Computed values

1. Y-Cu-Al compound Y₃Cu₂Al (space group P4/mmm): r2SCAN V_zz at the Cu nucleus 0.24 ×10²¹ V/m², EFG asymmetry parameter η at the Cu site 0.00, abs(C_Q) for Cu 1.28 MHz, position of the highest-frequency peak in the copper NQR spectrum 0.641 MHz, V_zz at the Al nucleus -1.19 ×10²¹ V/m², EFG asymmetry parameter η at the Al site 0.00